According to r2SCAN+rVV10 shifted to the HSE06 gap, NaY(IO3)4 (space group Cc, No. 9) has a refractive index extrapolated to infinite wavelength of 1.99, a high-frequency dielectric constant of 3.97, a refractive index n (λ = 589 nm) of 2.04, a static electronic birefringence of 0.075, a Δn at 589 nm of 0.082 and a V-number of 27.
According to r2SCAN shifted to the HSE06 gap, LiAg5Cl6 (space group C2/m, No. 12) has a refractive index extrapolated to infinite wavelength of 2.01, a high-frequency dielectric constant of 4.03, a refractive index n (λ = 589 nm) of 2.06, a static electronic birefringence of 0.006, a Δn at 589 nm of 0.006 and a V-number of 27.